DFT results

Formula & Space group & System & Theory & Remark & Result \\
\hline
WCa$_{2}$O$_{5}$ & C2, no. 5 & - & HSE06+BSE & - & binding energy E$_{b}$ of the lowest-energy direct exciton 1.732 eV; lowest bright exciton energy 3.608 eV; index of refraction n at a wavelength of 589 nm accounting for electron-hole attraction 2.059 \\
Ba2ScIrO6 & Fm-3m & neutral Ba interstitial, 30-atom cell & PBEsol & - & average DOS within approximately ±0.4 eV of the Fermi level 0.393 states/eV per atom; DOS spin polarization near E$_{F}$ -14.85 %; net spin magnetic moment per cell 2.612 Bohr magnetons; largest on-site spin moment 0.712 Bohr magnetons \\
(10$\bar{1}$0)-oriented ThSrCl$_{6}$ surface & R$\bar{3}$, no. 148 & 5.9 Å thick film & SOGGA & doubtful: it includes the strain energy of another functional's geometry & E$_{surf}$ 0.05 J/m^2 \\
Cr$_{4}$TaSc & F$\bar{4}$3m, no. 216 & - & r2SCAN & - & average DOS within approximately ±0.4 eV of the Fermi level 0.592 states/eV per atom \\